DFT results

AuGe12Si16P3 (space group P1); r2SCAN shifted to the HSE06 gap; long-wavelength limit of the optical refractive index n∞ 3.82; high-frequency dielectric constant ε∞ 14.6; real part of the complex refractive index at 589 nm 4.36; static electronic birefringence 0.110; optical anisotropy Δn (589 nm) 0.211; energy at which direct absorption first reaches 1 per micrometre 0.87 eV
Sr3Rh2Sn4 (space group C2/m); r²SCAN; N_4d(EF) of Sr in states/(eV·Sr atom) 0.48; N_4d(EF) of Rh in states/(eV·Rh atom) 0.63; N_5s(EF) of Sn in states/(eV·Sn atom) 0.043; N_5p(EF) of Sn in states/(eV·Sn atom) 0.47
cubic ye'elimite (Ca4Al6O12(SO4)) (space group I-43m); r²SCAN; mean Ca Bader volume 14.1 Å^3; mean Al Bader volume 3.5 Å^3; mean S Bader volume 3.7 Å^3; mean O Bader volume 20.1 Å^3
Al6Ga8Ag (space group P-3); r²SCAN; N_4d(EF) of Ag in states/(eV·Ag atom) 0.043; N_4s(EF) of Ga in states/(eV·Ga atom) 0.068; N_4p(EF) of Ga in states/(eV·Ga atom) 0.26; N_3p(EF) of Al in states/(eV·Al atom) 0.21
Np2AgK3S6 (space group C2/m); HSE; calculated Eg (direct) 2.15 eV
AlGa3Ir4Ca2 (space group P-4m2), 193Ir Mössbauer effect; r²SCAN; mean IS (vs. metallic Ir) 0.60 mm/s
Ca2MgIr4Ga3 (space group P-4m2); r²SCAN; Mg NQCC (absolute value) 0.390 MHz; highest Mg NQR frequency 0.117 MHz
AcHTe (space group P-6m2); r2SCAN+rVV10; energy separation between the two highest valence bands 0.00 eV
CoHoCsSe3 (space group Cmcm); r2SCAN+rVV10 shifted to the HSE06 gap (remark: 4f levels left out); calculated energy difference ΔE (absorption onset minus band gap) 0.13 eV; energy at which direct absorption first reaches 10 per micrometre 2.56 eV; α at 589 nm (direct transitions only) 0.00 per μm; ideal solar cell efficiency η (thickness L = 0.5 μm, direct absorption) 15.2 %
Mn2YP2 (space group I4/mmm); r²SCAN; formation energy per atom -0.93 eV per atom
Cd2Au4Sr (space group I4/mmm); r²SCAN; average Sr Bader charge 1.47 e; average Au Bader charge -0.60 e; average Cd Bader charge 0.47 e
KAcCoO4 (space group P21/m); r2SCAN+U; ΘCW -8.5 K